hexagonal diamond (carbon), (101̄1) surface, H-capped slab of thickness 6.8 Å by DFT (PBE) -> ionization potential (IP) 3.5 eV